Task: estimate the r²SCAN+rVV10//rev-vdW-DF2 result for the reaction MoO2* → MoO* + O* on Si-terminated Mo3Si(110) precovered with 14.8 Si per nm² (1.35 nm² cell) (remark: the same calculation in rev-vdW-DF2 missed its lab check on clean surfaces' barriers; the layer has a lower arrangement that the search missed; the saddle has no imaginary mode on a rigid slab; the surface itself rearranges; a lower path, on which other bonds change too, may exist; the barrier may be too low, as DFT didn't follow the whole path).
Answer: ΔΔE_TS (covered − clean, each vs. gas phase) -0.33 eV